[r²SCAN+D4] SbSCl (Pmc21): theoretical density = 4.07 g/cm^3, ΔE vs. competing phases = 34 meV per atom
[r²SCAN+U] Rb3Co2O5 (Pm): theoretical density = 3.90 g/cm^3
[r²SCAN+rVV10] BaRh2Bi2 (I4/mmm): theoretical density = 9.70 g/cm^3, atomisation energy per atom = 4.27 eV per atom, D(EF) = 0.654 per eV per atom
[r²SCAN+U] LiCeO2 (P2_1/c): theoretical density = 5.85 g/cm^3, ΔE vs. competing phases = 12 meV per atom
[DFT (r2SCAN)] V2O5 (R-3m): theoretical density = 2.76 g/cm^3, ΔE vs. competing phases = 46 meV per atom, atomisation energy per atom = 5.79 eV per atom; vs experiment: V2O5 (Pmmn): density 3.4 g/cm³ (given as relative density), cohesive energy 5.68 eV per atom (atomization enthalpy at 298 K, from measured heats, thermochemical cycle)
[DFT (r2SCAN)] HgMn2O4 (I4_1/amd): theoretical density = 7.29 g/cm^3, ΔE vs. competing phases = 139 meV per atom, atomisation energy per atom = 4.19 eV per atom
[DFT (r2SCAN)] SrP2O6 (C222_1): theoretical density = 3.21 g/cm^3, atomisation energy per atom = 5.53 eV per atom; vs experiment: SrP2O6 (amorphous): density 3.15 g/cm³ (melt-quenched glass)
[DFT (r2SCAN)] TlCdVO4 (Cm): theoretical density = 5.34 g/cm^3, atomisation energy per atom = 4.60 eV per atom